{"compound": "Mn2FePd9", "space_group": "#164", "system": "constrained to the Mn2FeNi9 lattice", "method": "HISS", "density of states within about 0.4 eV of the Fermi level [states/eV per atom]": 0.319, "spin polarisation near the Fermi level [%]": -52.95, "largest spin moment on one atom [μB]": 4.155}
{"compound": "HfPt6Ag", "space_group": "Amm2", "method": "r2SCAN meta-GGA", "density of states within about 0.4 eV of the Fermi level [states/eV per atom]": 0.753, "energy relative to the P4/mmm order [meV/atom]": 10.22}
{"compound": "selenium(IV) oxide", "space_group": "#26", "system": "(010) in-plane biaxial strain of -1%", "experimental value": "unstrained SeO2 (selenolite, tetragonal, P42/mbc): density 4.161 g/cm³ (299 K, X-ray diffraction)", "method": "HSE06+D3", "lattice constant a [Å]": 5.020, "lattice constant b [Å]": 4.529, "density [g/cm³]": 4.197, "mean distance to the nearest neighbour [Å]": 1.675, "shortest distance from O to its first shell of neighbours [Å]": 1.618, "longest distance from O to its first shell of neighbours [Å]": 1.788}
{"compound": "HfTa2Te6", "space_group": "C2/m", "method": "DFT-LDA", "remark": "doubtful: it includes the strain energy of another functional's geometry", "formation energy [eV per atom]": -0.47}
{"compound": "Nb2Ti2BiSb", "space_group": "#107", "method": "DFT (PBEsol)", "remark": "without LO-TO splitting", "highest zone-center phonon frequency [cm⁻¹]": 283}
{"compound": "TiPdAu", "space_group": "#107", "system": "uniaxial strain ε = -1% along [110]", "method": "SOGGA", "volume [Å³ per atom]": 15.4}
{"compound": "Cd4Mg3ZnS2Te6", "space_group": "#8", "system": "shear strain of +4.5% between the [010] and [100] directions", "method": "r2SCAN meta-GGA", "mean electron effective mass [electron masses]": 0.16}
{"compound": "NaYCl2Br2", "space_group": "#160", "method": "r2SCAN meta-GGA", "computed smallest direct gap [eV]": 4.328}
{"compound": "KYbBr3", "space_group": "Pm-3m", "method": "r2SCAN meta-GGA", "bulk modulus [GPa]": 25}
{"compound": "Sc3PdNi2", "space_group": "#123", "method": "HSE06 hybrid DFT", "remark": "without LO-TO splitting", "highest zone-center phonon frequency [cm⁻¹]": 286}
{"compound": "YbMn2Ge2", "space_group": "#139", "system": "(001) in-plane biaxial strain of -1.6%", "method": "LDA+SOC", "remark": "not the ground state; 4f moments left out", "net magnetic moment [μB per atom]": 0.89}
{"compound": "Zr3Ti3Sn2Si", "space_group": "#189", "method": "PET-OMat-S (machine-learned potential)", "volume [Å³ per atom]": 20.0}